DFT results

| formula | space group | case | functional | remark | result | experiment |
|---|---|---|---|---|---|---|
| KLiPb2S3 | Cm | - | rVV10 | doubtful | hole effective mass (harmonic mean over directions) 2.710 m0 | - |
| Si6Sn5 | C2/c, No. 15 | - | DFT (PBEsol) | - | formation energy from the elements 0.27 eV atom⁻¹ | - |
| Al3In4P5As2 | R3m, No. 160 | at p = 6 GPa | DFT (PBEsol) | - | calculated band gap 0.84 eV | - |
| C6H12N4O8Sn | P-1 | - | TPSSh | - | calculated E_g (direct) 3.804 eV | - |
| WSi | P2_13, No. 198 | under uniaxial strain of +4.5% in the [111] direction | hybrid DFT (HSE06) | - | calculated band gap 0.00 eV | - |
| BiSnY4S2 | P2/m, No. 10 | - | DFT (r2SCAN) | - | formation energy from the elements -1.59 eV atom⁻¹ | - |
| C18H10Cl2 | P-1 | at 4 GPa | TASK | doubtful | average electron effective mass 4.86 m0 | - |
| Sc2SbO2 | I4/mmm, No. 139 | - | hybrid DFT (HSE06) | - | electronic DOS in a window of about ±0.2 eV centered on the Fermi energy 0.093 states/eV per atom | - |
| ZnIr3Mo2 | P4/mmm, No. 123 | - | DFT-LDA | doubtful: it includes the strain energy of another functional's geometry | formation energy from the elements -0.31 eV atom⁻¹ | - |
| TaP | I41md | +1.5% biaxial strain in the (100) plane | DFT (r2SCAN) | - | atomic volume 16.0 A^3/atom | - |
| gallium nitride | P4_2/mnm, No. 136 | - | MACE-MPA-0 (machine-learned potential) | - | G_Hill 81.26 GPa; polycrystalline Young's modulus (Hill) 203.6 GPa; C11 212.0 GPa; C12 89.87 GPa; C13 79.71 GPa; C33 328.9 GPa | GaN (P63mc): shear modulus 118 GPa, Young's modulus 295 GPa (nanoindentation) |
| Al2PtEu | R3m, No. 160 | - | MACE-MPA-0 (machine-learned potential) | - | formation energy from the elements -0.78 eV atom⁻¹ | - |